Simulation summary

[ωB97X-D3(BJ)] reactant complex of the gas-phase oxidative addition RhCp(CO) + H2S → RhHCp(SH)(CO), spin-zero state: interatomic distance R(S-H) for the bond cleaved during the reaction = 1.35 angstrom, S–H Mayer BO (bond cleaved in the reaction) = 0.94, Rh–S separation for the bond created by the reaction = 2.28 angstrom, MBO(Rh–S) for the bond formed during the reaction = 0.70, Rh–H separation for the bond created by the reaction = 3.01 angstrom, MBO(Rh–H) for the bond formed during the reaction = 0.00
[ωB97X-D3(BJ)] gas-phase oxidative addition Ru(chd)(CO)2 + H2S → RuH(chd)(SH)(CO)2, chd: 1,3-cyclohexadiene (remark: a species has a lower, rearranged form; the path may end in a higher isomer of the product): product S-H distance for the bond that was broken = 3.97 angstrom, Mayer bond index for the cleaved S-H bond in the product = 0.02, Ru–S internuclear separation for the product's new bond = 2.46 angstrom, MBO(Ru–S) for the new bond in the product = 0.85, Ru–H internuclear separation for the product's new bond = 1.60 angstrom, MBO(Ru–H) for the new bond in the product = 0.76
[ωB97X-D3(BJ)] gas-phase oxidative addition of H₂S to Rh(acac) giving RhH(acac)(SH), acac: acetylacetonate: product S-H distance for the bond that was broken = 2.54 angstrom, Mayer bond index for the cleaved S-H bond in the product = 0.08, Rh–S internuclear separation for the product's new bond = 2.21 angstrom, MBO(Rh–S) for the new bond in the product = 1.19, Rh–H internuclear separation for the product's new bond = 1.50 angstrom, MBO(Rh–H) for the new bond in the product = 0.93